DFT results

With r2SCAN, we obtain for Sc₈CN₃ [R-3m] a net magnetization of 0.00 Bohr magnetons per atom.

With r2SCAN, we obtain for Ti₃ZnN [Cmcm] a net magnetization of 0.00 Bohr magnetons per atom.

With r2SCAN, we obtain for YNiOs [Imma] (remark: the magnetic order is undecided) a net magnetization of 0.07 Bohr magnetons per atom.

With r2SCAN, we obtain for Dy₃Pd₂Hg₃ [P-62m] (remark: 4f moments left out) a net magnetization of 0.00 Bohr magnetons per atom.

With r2SCAN, we obtain for Zr₂PbC [P6₃/mmc] a net magnetization of 0.00 Bohr magnetons per atom.

Calculations on Ta2NiBe16 [R3m] with r2SCAN yield a net magnetization of 0.00 Bohr magnetons per atom.

Calculations on Mo₂Ga₂C [P6₃/mmc] with r2SCAN yield a net magnetization of 0.00 Bohr magnetons per atom.

With r2SCAN, we obtain for Mn₂FeAl₃ [P4/mmm] a net magnetization of 0.50 Bohr magnetons per atom.

With r2SCAN, we obtain for Hf₂Zr₂Ti [Cmcm] a net magnetization of 0.00 Bohr magnetons per atom.

Calculations on VPd₂ [Immm] with r2SCAN yield a net magnetization of 0.00 Bohr magnetons per atom.

Calculations on Y₄C₅ [Pbam] with r2SCAN+rVV10 yield a net magnetization of 0.00 Bohr magnetons per atom.

Calculations on SrIn [Pm-3m] with r2SCAN yield a net magnetization of 0.00 Bohr magnetons per atom.

With r2SCAN+rVV10, we obtain for bismuth monotelluride (BiTe) [P-3m1] a net magnetization of 0.00 Bohr magnetons per atom.

With r2SCAN, we obtain for Ti6Ge2C [P-3m1] a net magnetization of 0.00 Bohr magnetons per atom.

Calculations on Rb₂Se₂O₇ [C2/c] with r2SCAN yield a net magnetization of 0.00 Bohr magnetons per atom.

With r2SCAN, we obtain for MnNi₂ [Immm] a net magnetization of 0.00 Bohr magnetons per atom.